monoclinic hafnium oxide, defect pair of a Ta substitutional on Hf and a Ba substitutional on Hf (TaHf–BaHf), charge 0, spin 1/2, about C1 symmetry, nucleus: O with 3 Hf at 2.05 to 2.12 Å, 2.67 Å from the atom with the most spin; r²SCAN on HSE06 geometries (remark: this charge is never the stable one); ¹⁷O quadrupolar coupling constant C_Q -0.53 MHz; Voronoi atomic spin population ρ 0.027 electrons
gaseous SiMe(OSiH3), name: methyl(siloxo)silicon; G0W0@ωB97X-D3(BJ)//ωB97X-D3(BJ) (remark: not checked against measurements); BE of occupied level 9 (levels counted from the highest, degeneracies grouped) 22.6 eV; BE of occupied level 10 (levels counted from the highest, degeneracies grouped) 30.7 eV
amorphous multicomponent oxide with In, Ga and Zn cations in a mole ratio of 1:3:2, Ga atom (neighbours O at 1.82, 1.82, 1.83 and 1.84 Å; nearest metal Ga at 2.81 Å; 2.44 Å from the defect) at interstitial H (charge +1; as a hydroxyl; nearest metals Ga at 2.4 Å, Zn at 2.6 Å, Ga at 2.7 Å, Ga at 2.9 Å and Zn at 3.0 Å); LAK ΔSCF on r²SCAN geometries (remark: not checked against measurements; a learned potential made the glass; without the cell's charged background, about 0.2 eV higher per unit of positive charge); Ga 2p core-level shift (CLS) from the mean Ga binding energy in the pristine film 0.46 eV
beta-Si3N4 (P63/m), Ti on Si's site next to interstitial H, net spin 1 μB at charge -2 and 0 μB at charge -3, in a metastable form at charge -2; DD-r²SCAN (remark: a lower electronic state was found; the pair isn't bound at some charges; such values missed their lab check); structural relaxation energy of the q = -2 state from the atomic positions of the q = -3 state 1.44 eV; Huang–Rhys S of the final charge state -2 after a vertical transition at the geometry of charge state -3 28; 1D effective phonon energy ħΩ, charge -2, -2/-3 CCD 47 meV; structural relaxation energy of the q = -3 state from the atomic positions of the q = -2 state 1.26 eV; Huang–Rhys S of the final charge state -3 after a vertical transition at the geometry of charge state -2 23; 1D effective phonon energy ħΩ, charge -3, -2/-3 CCD 48 meV
α-cristobalite SiO₂(101) slab bearing 4.9 single silanols (≡Si-OH) per square nanometer of surface, band of the bend of OH bonded to Si (the higher in wavenumber of 2 such; one mode per cell) at the reacting site after the step O-SiH2I* + H2O → O-SiH2(OH)* + HI (earlier: SiH2I2 binds at O-H and loses I as HI), cell area 1.6 nm²; r²SCAN+rVV10 (remark: such values missed their lab check in r2SCAN+rVV10; the product may have lower forms); harmonic vibrational frequency 1112 1/cm; harmonic frequency of the deuterated isotopologue (D replacing H) 820 1/cm
InAs (F-43m) with Tl on 1.56% of the In sites (2.8×10²⁰ cm⁻³), periodic array of neutral dopants, at the undoped r2SCAN+rVV10 lattice, site symmetry -43m; r²SCAN (remark: not checked against measurements); interatomic distance from Tl averaged over its first nearest neighbors (1NN) 2.681 Å; Tl offset from the regular lattice position 0.00 Å; mean radius R_1 of the replaced atom's first coordination shell in the dopant-free host 2.634 Å
amorphous In-Zn oxide (In:Zn = 1:2), O atom (bonded to 1 In and 3 Zn; 3.21 Å from the defect) at interstitial H (charge -1; as a hydroxyl; nearest metals Zn at 2.7 Å, In at 2.7 Å, Zn at 2.8 Å, Zn at 3.1 Å and Zn at 3.1 Å); r²SCAN (remark: not checked against measurements; a learned potential made the glass; it may ionize in a larger cell; metals trap two of the electrons, and in HSE06 such forms are almost never as stable as charge +1; includes a lasting rearrangement of the glass; without the cell's charged background, about 0.2 eV higher per unit of positive charge; with the core hole its sign may differ); initial-state contribution to the O 1s binding energy shift from the average over O atoms in the defect-free film -0.18 eV; initial-state ΔBE(O 1s) vs. the same atom without the defect -0.19 eV
Si0.5Ge0.5(100)-(2×1), with one Cl on each dimer atom, etch step (*GeCl)(*Si)2SiCl + H(g) → Si-H-Si, with the radical bridging the two atoms whose bond has parted (H• breaking the Si-Si back bond), at a site where one Si atom starts bonded to Cl at 2.05, Si at 2.35, Si at 2.36, Ge at 2.47 Å, 1.22 nm² cell; HSE06-D3(BJ)//r²SCAN+rVV10 (remark: not checked against measurements; one random arrangement of the alloy); E_ads of the reactant prior to reaction (more negative = stronger binding) -0.02 eV
Si-doped BAs (F-43m, 3.12% of B sites substituted, 1.1×10²¹ cm⁻³), periodic neutral impurities, r2SCAN lattice of the undoped host, spin-orbit coupling neglected; LAK on r²SCAN geometries (remark: the same calculation in HSE06 missed its lab check); electron optical mass (pristine host, rigid-band model, same carrier concentration) 0.376 m₀; unscreened plasma energy of the undoped host in the rigid-band approximation at the same electron concentration 2.04 eV
the reaction Rh(CH2CHCHCH2)* → Rh(CH2CHCHCH)* + H* on Rh(100); harmonic transition-state theory on r²SCAN+rVV10//rev-vdW-DF2 (remark: the same calculation in rev-vdW-DF2 missed its lab check on barriers); log10 of the forward rate constant in s⁻¹ at 200 °C 9.9; log10 of the forward rate constant in s⁻¹ at 300 °C 10.4; log10 of the forward rate constant in s⁻¹ at 400 °C 10.8; log10 of the reverse rate constant in s⁻¹ at 300 °C, per site at unit coverages 7.5
lone Ru adatom on stepped Os(0001) at the B step (triangular microfacet); RPBE (remark: functionals disagree on its spin); energy change on moving from the terrace to the foot of the step -0.510 eV
cubic nickel monoaluminide (Pm3̄m), interstitial I diffusion, resting state: I_Al + kicked-out Al; RPBE on rescaled r²SCAN geometries (remark: not checked against measurements; the lowest interstitial has a host atom off its site, which may take a high barrier to reach; the small cell strains the interstitial, raising its energy; the small cell strains the saddle, raising its energy; reaching this path from the most stable site may cost more); 3D migration energy barrier E_m without zero-point correction 0.57 eV; 3D diffusion barrier with r2SCAN zero-point correction 0.56 eV
amorphous In-Ga-O with In:Ga = 1:1, O atom (bonded to 2 In and 1 Ga; 3.00 Å from the defect) at interstitial H (charge +1; as a hydroxyl; nearest metals In at 2.4 Å, Ga at 2.4 Å, Ga at 2.5 Å, In at 2.6 Å and In at 3.8 Å); r²SCAN (remark: such values missed their lab check; a learned potential made the glass); ¹⁷O NMR quadrupolar coupling parameter C_Q 4.66 MHz; η_Q 0.45
zinc blende GaN with Ca on 25% of the cation sites and Nb on 12.5% of the cation sites, stress-free, one quasi-random Ga30Ca12Nb6N48 cell; r²SCAN (remark: not checked against measurements); lattice parameter a 4.725 Å
exchange reaction MoO₂F₂(g) + SiH(CH₃)₃(g) → MoH(O)₂F(g) + SiF(CH₃)₃(g); ωB97X-D3(BJ); reaction entropy ΔS_r (298 K, 1 bar) 8.1 J/(mol K); ΔZPE_rxn -2.4 kJ/mol
bare Co(0001) substrate, ordered monolayer of the amine C10H6F17N (R-NH2 → RNH2*, R = 1H,1H,2H,2H-perfluorodecyl); rev-vdW-DF2 (remark: this kind of calculation missed its lab check); grafting density σ with minimum energy per molecule (σ = 2.72, 3.17 or 3.81) 2.72 molecules/nm²
hydrolysis of the Ge-H bond of Ge(GeH₃)₃-H (a cluster model of germanium) by water assisted by H₃PO₄ in aqueous solution, adduct-free direct pathway, 1 M etchant, 3 added explicit waters; ωB97M-V/C-PCM//B3LYP-D4 (remark: this method missed its lab check; ωB97M-V's barriers for Ge and SiGe are far above those from measured etch rates); Gibbs energy of activation at 25 °C taken as the largest increase from the reactants or any preceding minimum 174.3 kJ/mol; log10(k_Eyring/s⁻¹) per bond at 25 °C with 1 mol/L etchant -17.7
MgZnO₂ (Pmc21) with 12.5% of the Mg sites occupied by Ce (2.6×10²¹ cm⁻³), chemically ordered alloy, periodic neutral impurities, r2SCAN lattice of the undoped host, spin-orbit coupling neglected; r²SCAN (remark: not checked against measurements); E_F − E_C (rigid-band approximation, undoped host at the same electron concentration) 1.563 eV; density of states at the Fermi energy for a rigid-band model of the pristine host with equal electron density 3.4e+21 per eV per cm³
bare m-WO₃(001), band of the Mo-O stretch of O bonded to Mo (one mode per cell) at the reacting site after the step MoO2Cl2 → MoO2Cl* + Cl*, cell area 1.1 nm²; GGA-PBEsol (remark: not checked against measurements; the product may have lower forms); out-of-plane IR intensity per cell 3.4 km/mol
amorphous multicomponent oxide with In, Ga and Zn cations in a mole ratio of 1:1:2, O atom (bonded to 1 In, 2 Ga and 1 Zn at 1.84 to 2.32 Å), defect-free quenched configuration #8; r²SCAN with semicore states (remark: such values missed their lab check; a learned potential made the glass); ¹⁷O NMR quadrupolar coupling parameter C_Q 2.74 MHz
supported Al_2 cluster on bare TiC(100), lowest-energy isomer identified, without surface reaction; r²SCAN+rVV10 (remark: this method missed its lab check); −E_form per atom of the adsorbed cluster, relative to isolated adatoms (positive = stable) 0.25 eV; ΔE for detaching one adatom to infinite separation on the surface 0.50 eV; energy per atom relative to the bulk metal 0.61 eV; cluster binding energy per atom with respect to atoms in vacuum (> 0 if bound) 3.12 eV
amorphous Ga2O3, O atom (bonded to 3 Ga; 2.97 Å from the defect) at an O vacancy (charge 0; the missing O was bonded to 3 Ga; nearest metals Ga at 1.6 Å, Ga at 1.6 Å, Ga at 2.7 Å, Ga at 3.1 Å and Ga at 3.6 Å); LAK on r²SCAN geometries (remark: such values missed their lab check; a learned potential made the glass); ¹⁷O NMR quadrupolar coupling parameter C_Q 4.74 MHz
perovskite phase of KTaO₃, (111) film, -2% epitaxial strain, R3̄m structure, pseudocubic cell with a ≤ b ≤ c; DFT-LDA (remark: the same calculation in PBEsol on the r2SCAN+rVV10 structure missed its lab check); electronic contribution to the permittivity along a 5.44; ion-clamped dielectric constant along b 5.44; c-axis electronic dielectric constant 5.44
TiAl (P4/mmm), L10 structure, in uniaxial strain normal to (001), lateral lattice held; r²SCAN (remark: run without spin, though a magnetic state lies lower at the highest stress); stored elastic energy at 1.2% elongation 1.4 meV per atom; stored elastic energy at 3% elongation 8.2 meV per atom